Formula	Space group	Case	Theory	Remark	Result
ThSi2 (thorium disilicide)	I4_1/amd	(112) surface plane	r²SCAN	-	γ_surf 0.9 J/m²
Sr3Cu2Ga3	C2/m	(100) surface plane	r²SCAN	-	γ_surf 0.6 J/m²
TaMn3	P3m1	-	r²SCAN	-	magnetic moment per atom 0.0 μB per atom
In2TeSe2	I4_1md	-	r²SCAN	another defect is cheaper	lowest antisite pair formation energy 3.85 eV
Tb2Ni2Sn	P4/mbm	-	r2SCAN+rVV10	-	elongation of the Wulff shape 1; degree of flatness of the equilibrium particle shape 1.06; Wulff area fraction of the main facet family 38.8 %; weighted surface energy of the Wulff shape 1.46 J/m²; formation energy ΔEf for a 5 nm crystallite -0.394 eV/atom; sphericity Ψ of the equilibrium particle shape 0.96
MgBeSi2P4	I-4	(100) surface plane	the study of adsorption in HSE06+D4 (starting from r2SCAN's structures)	-	adsorption energy of oxygen from HSE06 with the D4 dispersion correction -2.18 eV; adsorption energy of sulfur from HSE06 with the D4 dispersion correction -2.23 eV; difference in adsorption energies ΔE_ads(O) − ΔE_ads(S) from D4-corrected HSE06 0.053 eV
SiTe (silicon monotelluride)	R3m	-	HSE	-	p-type Fermi surface complexity factor calculated with the HSE06 hybrid functional 8.3; minimum effective mass of holes over all directions at the HSE06 level 0.10 m0; mh* in the heaviest direction (HSE06) 0.13 m0; minimum vertical separation between the two highest valence bands near the VBM (HSE06) 2.27 eV; assured p-type complexity factor at the HSE06 level 8.3; assured m*_DOS,h (HSE06) 0.44 m0
SrMg2Sb2	P-3m1	-	the study of doping limits (r2SCAN, against HSE06's band edges)	-	n-type doping limit below the CBM -0.34 eV; p-type Fermi level limit above Ev -0.29 eV; lesser of the p-type doping limit above EV and the n-type doping limit below EC -0.34 eV